DFT results

clean W(110), reaction Hf(OtBu)4 → C16H35HfO4* + H* (by C-H scission; Hf(OtBu)4 = tetrakis(tert-butoxo)hafnium) at a full inhibitor layer of acetylacetone (enol) (bound by Hacac → C5H7O2* + ½ H2; 2.7 per nm²), less one molecule per cell,, lateral cell area: 1.48 nm² by rev-vdW-DF2//r2SCAN+rVV10 (remark: not checked against measurements; its electronic state is in doubt) -> barrier height measured from the adsorbed state 0.68 eV
ligand exchange reaction [Ru(H2O)6]³⁺ + CH2N5⁻ → [Ru(CH3N5)(OH)(H2O)4]²⁺ + H2O in water, ligand, in any protonation state: 5-aminotetrazolate by r2SCAN-D4/SMD//B3LYP-D4 with no outer waters (remark: the same calculation in ωB97M-V/SMD missed its lab check; the method's mean absolute error on like measurements is 8.8 log units) -> log10 of the association constant at 25 °C 25.7
single Fe adatom on one-layer MoS2 by r2SCAN+rVV10 (remark: this method missed its lab check on barriers) -> activation energy for adatom hopping along the easiest direction 0.775 eV
elementary step CH2CN* + * → CH2* + CN* on Si-terminated TaSi2(10-12) by RPBE//rev-vdW-DF2 (remark: the surface itself rearranges) -> transition-state energy relative to the adsorbed reactant 0.54 eV
wurtzite GaN with La on 8.33% of the cation sites, (0001) film at -2% biaxial strain, one quasi-random Ga44La4N48 cell by DFT (PBEsol) (remark: not checked against measurements) -> low-frequency dielectric constant for E ⊥ c, clamped cell 11.32, εzz (static, z ∥ c) at constant strain 12.94
CN adsorbed on the Al-terminated θ-CuAl2(001) surface by rev-vdW-DF2 (remark: the surface itself rearranges) -> net charge of the adsorbed species by Bader analysis -1.13 e, ΔΦ upon adsorption (1 adsorbate per 1.46 nm²) 0.01 eV, highest harmonic wavenumber of the adsorbate 1956 cm-1
polar orthorhombic Hf0.25Zr0.75O2 (space group 29) with a cation-site Ge fraction of 6.25%, zero external stress, single Zr23Hf7Ge2O64 SQS cell, concerted ferroelectric switching via tetragonal geometry by HSE06 on r2SCAN+rVV10 geometries -> calculated VBM–CBM gap (at the transition state) 5.6 eV
non-crystalline In–Ga–Zn oxide with [In]:[Ga]:[Zn] = 2:1:1, O atom (bonded to 3 In; 3.93 Å from the defect) at an O vacancy holding two H (charge +2; as one H on metal and a hydroxyl; the missing O was bonded to 4 In; nearest metals In at 2.0 Å, In at 2.3 Å, In at 2.4 Å, In at 2.7 Å and In at 3.6 Å) by r2SCAN meta-GGA (remark: such values missed their lab check; a learned potential made the glass) -> ¹⁷O quadrupole coupling C_Q (eQV_zz/h) -5.16 MHz, ηQ 0.81
isolated neutral Sb–Pb diatomic system, lowest electronic state obtained, classical binary collision, repulsive part of the potential only, lead on antimony at rest, incident energy in the lab frame by scalar-relativistic r2SCAN (remark: not checked against measurements) -> nuclear stopping cross section at 270 eV 753 eV Å², nuclear stopping cross section at 811 eV 1500 eV Å², nuclear stopping cross section at 2702 eV 2930 eV Å², nuclear stopping cross section at 8105 eV 4900 eV Å²
the second intermediate in the aqueous oxidation of the Ge-Ge bond of GeF3-GeH3 (a cluster model of germanium) by peracetic acid, 3 further explicit waters, etchant at 1 mol/L, multistep oxidation; at this point: with the bond broken and nothing in its place by B3LYP-D4/C-PCM -> Ge-Ge bond distance (bond to the leaving group) 6.882 Å
monoclinic zirconium(IV) oxide in P21/c, P-for-Zr substitution (P_Zr), μi = μi(pure element) for every species by HSE06 hybrid DFT (remark: a hybrid suits this metal reservoir poorly; not checked against measurements) -> defect formation energy E^f for a mid-gap Fermi level 5.99 eV, most stable charge state with the Fermi level at midgap 1 e, formation energy in the +1 charge state with the Fermi level at the valence band maximum 3.36 eV, formation energy in the -1 charge state with the Fermi level at the valence band maximum 9.96 eV
rutile TiO2 with 1 Al for Ti and 1 interstitial H in 8 formula units, lowest arrangement found, (001) film at +2% biaxial strain, space group P1, the ideal rutile cell's axes a ≤ b by DFT-LDA (remark: not checked against measurements) -> a-axis lattice constant 4.553 Å, b 4.708 Å, c-axis length 2.881 Å, volume per f.u. 30.88 Å^3, largest deviation of α, β or γ from 90° 0.7 °
HfF4 in the amorphous phase, reaction Hf(acac)4* → Hf vacancy + Hf(acac)4(g) at a top Hf atom (originally bonded to 6 F), lateral cell area of 1.39 nm² by HSE06-D3(BJ)//r2SCAN+rVV10 (remark: not checked against measurements; a state may be metastable; crowded by its periodic images; includes a rearrangement of the surface; one site of one small amorphous model) -> ΔE_des of the etch product 2.92 eV
gaseous RhOI, name: iodooxorhodium by ωB97M-V//ωB97X-D3(BJ) (remark: spin-contaminated) -> I(5p) character of the hole left by vertical ionisation 86 %, Rh(4d) character of the hole left by vertical ionisation 12 %, RMS radius of the orbital vacated by vertical ionization 1.7 Å
the gas-phase dissociation Ru(CO)3(NMe3) → Ru(CO)2(NMe3) + CO by B2GP-PLYP-D3(BJ)//ωB97X-D3(BJ) (remark: not checked against measurements) -> D_0 1.74 eV
non-crystalline In–Ga–Zn oxide with [In]:[Ga]:[Zn] = 5:1:3, O atom (bonded to 3 In and 1 Zn at 1.97 to 2.28 Å), quenched structure 4, no defects by r2SCAN meta-GGA (remark: such values missed their lab check; a learned potential made the glass) -> ¹⁷O quadrupole coupling C_Q (eQV_zz/h) 2.32 MHz, ηQ 0.76
antipolar orthorhombic (Pbca) HfO2 with Gd on 6.25% of the cation sites and compensating vacancies on 1.56% of the O sites, stress-free, one quasi-random Hf30Gd2O63 cell by HSE06 on r2SCAN+rVV10 geometries (remark: not checked against measurements; 4f levels left out) -> calculated VBM–CBM gap (counting any defect levels) 5.6 eV
Σ21(541)[-111] STGB in fcc Ir by r2SCAN meta-GGA (remark: not checked against measurements; the work of separation may be too high; may not be converged) -> work of separation, W_sep 4.41 J m-2
non-crystalline In–Ga–Zn oxide with [In]:[Ga]:[Zn] = 5:1:6, O atom (neighbours Ga at 1.97 Å (which has 5 O), Zn at 2.06 Å (5 O), In at 2.11 Å (5 O), In at 2.24 Å (6 O); 2.59 Å from the defect) at an O vacancy (charge 0; the missing O was bonded to 3 In and 1 Zn; nearest metals In at 1.5 Å, Zn at 1.8 Å, In at 2.3 Å, In at 2.9 Å and Zn at 3.3 Å) by HSE06 on r2SCAN geometries (remark: such values missed their lab check; a learned potential made the glass) -> ¹⁷O quadrupole coupling C_Q (eQV_zz/h) -2.44 MHz, ηQ 0.84
c-elemental silicon, interstitial N atom (N_i), spin-polarized, total moment 1 μB at charge state 0 and 0 μB at charge state -1, not the lowest-energy structure but a metastable one at charge state -1 by HSE06 hybrid DFT (remark: such barriers missed their lab check, and real ones can be far lower) -> classical electron capture barrier at charge 0 from the configuration coordinate diagram 0.01 eV, activation barrier for capture of an electron at charge 0, Marcus model 0.01 eV, nonradiative hole capture barrier in the Marcus approximation, charge state -1 before capture 0.92 eV
clean TiN(100), reaction [CH3O]* + Hf(NMe2)4 → NMe2* + [CH3O]Hf(NMe2)3 (Hf(NMe2)4 = tetrakis(dimethylamido)hafnium) at a full inhibitor layer of trimethoxy(propyl)silane (bound by Si(nPr)(OMe)3 → SiC5H13O2* + CH3O*; 1.7 per nm²), less one molecule per cell,, 1.78 nm² supercell, gas pressure 10 Pa by transition-state theory on rev-vdW-DF2//r2SCAN+rVV10 (remark: not checked against measurements; from a constrained structure, not a true saddle; in the adsorbed product the ligand only bridges to the surface; its electronic state is in doubt; the constraint may raise the top; the products lie above the transition state; with estimated vibrations) -> log10 kr (reverse reaction, kr in s⁻¹) at 250 °C 7.7
amorphous indium zinc oxide with an atomic In:Zn ratio of 5:1, O atom (bonded to 3 In; 1.74 Å from the defect) at interstitial H (charge +1; as a hydroxyl; nearest metals In at 2.6 Å, In at 2.7 Å, In at 2.7 Å, In at 2.8 Å and In at 3.0 Å) by LAK on r2SCAN geometries (remark: such values missed their lab check; a learned potential made the glass; the sign means little, as η is near 1) -> ¹⁷O quadrupole coupling C_Q (eQV_zz/h) -3.51 MHz
I/MoSi2(112) (tetragonal, Si termination, O precoverage 14.5 nm⁻²), simulation cell of 1.24 nm² in the surface plane by r2SCAN+rVV10//rev-vdW-DF2 (remark: the same calculation in rev-vdW-DF2 missed its lab check on clean surfaces; the surface itself rearranges; the layer has a lower arrangement that the search missed; may include a further rebuilding of the surface) -> chemisorption or physisorption energy (negative if bound) -2.75 eV, change in adsorption energy relative to the clean surface (positive = weaker binding) 0.04 eV
H_O in low-density a-InGaZnO4 (5.53 g/cm³) by HSE06 (relaxed in HSE06) (remark: a learned potential made the glass; not checked against measurements; the RPA puts such levels lower in energy; some of its traps are shallow in r2SCAN, and may ionise in a larger cell) -> standard deviation of the (+1/-1) charge transition level over sites 0.28 eV, standard deviation among sites of the charge-state transition level (+1/-1), after any energetically downhill hop in either charge state 0.25 eV